Calculated properties

| formula | space group | theory | result |
|---|---|---|---|
| Si: silicon with 1 P added and 3 Si removed, in charge state −1, structure b8df71 | - | Our DFT code (PBEsol) | relative energy (starting structure = 0) 0.63 eV |
| ScMnAs | P-62m | DFT-r2SCAN | density 5.74 g/cm3; energy relative to competing phases 103 meV per atom; cohesive energy 4.33 eV/atom; Fermi-level density of states 0.35 per eV per atom |
| Th$_5$Zn$_2$As$_2$N$_6$ | R-3m | DFT-r2SCAN | theoretical min. direct gap 1.00 eV |
| GaTi$_4$Si$_7$ | I-4m2 | DFT-r2SCAN | enthalpy of formation -0.55 eV/atom |
| CdCa$_2$Br$_6$ | R-3 | DFT-HSE06 | theoretical VBM–CBM gap 4.61 eV |
| CuRh3Te6 | R-3 | DFT-r2SCAN | net magnetic moment μ 0.00 μ_B/atom |
| SnAuBa | Pnma | DFT-r2SCAN | cell volume per atom 28.9 Å³ per atom |
| Ba in a 10 nm thick Ga$_{24}$In$_{12}$N$_{36}$ layer | - | VASP (HSE06 on PBE+U geometries) | E$_t$ − E$_v$ 1.067 eV; energy barrier for electron capture 0.125 eV; log10 of the SRH recombination lifetime -8.42 s; IQE (1000 A/cm²) 29.5 % |